Calculated properties

At the r2SCAN level, TiOsGe in Ima2 shows a number of electrons in occupied 3d states per Ti atom of 2.9, a titanium 3d band centre (filled states only, Fermi level at zero) of -2.39 eV, a number of electrons in occupied 5d states per Os atom of 7.1, an osmium 5d band centre (filled states only, Fermi level at zero) of -3.03 eV, a number of electrons in occupied 4s states per Ge atom of 1.3 and a germanium 4s band centre (filled states only, Fermi level at zero) of -10.09 eV.
At the r²SCAN+rVV10 level, Rb6SrBr8 in R-3 shows a number of electrons in occupied 4p states per Rb atom of 6.0, an occupied Rb 4p band centre relative to the VBM of -9.08 eV, a number of electrons in occupied 4p states per Br atom of 5.8 and an occupied Br 4p band centre relative to the VBM of -0.76 eV.